HSE gives MgSi10C10 [P3m1] an enthalpy of formation of -0.21 eV/atom.
Boltzmann equation in PET-MAD, on a structure that the potential relaxed and DFT didn't, with Sr's mass set to 40.1 predicts that SrZn2P2 [P-3m1] (temperature: 300, mass of: Sr, mass: 40.1) has a relative coherence contribution to the lattice thermal conductivity at room temperature (BTE, machine-learned potential, mass of one element modified) of 1.67 %, a relative contribution of four-phonon processes to the scattering of heat-carrying modes at room temperature, from the Boltzmann transport equation with a machine-learned potential and one element's atomic mass modified of 6.6 %, a phonon mean free path at 50% cumulative lattice thermal conductivity at room temperature (BTE, machine-learning potential, one element's mass changed) of 45.5 nm, an a-axis phonon thermal conductivity κph at room temperature (Boltzmann transport, machine-learned force field, one element's mass artificially changed) of 7.22 W/m-K, a κph,b (300 K, BTE with an ML potential, modified mass for one atomic species) of 7.22 W/m-K and a MLIP-based κph parallel to c at room temperature from the Peierls–Boltzmann equation, with one element assigned a different atomic mass of 5.61 W/m-K.
PBEsol, with the gap widened to HSE06's predicts that β-gallium(II) telluride (carriers: electrons) has an optical dielectric constant ε∞ with the gap opened to match HSE06 of 8.5 and an ε_static (Eg widened to the HSE06 value) of 10.3.
r²SCAN predicts that the (352) surface of PdPt3S4 [P42/m] has a γ_surf of 1.05 J m⁻².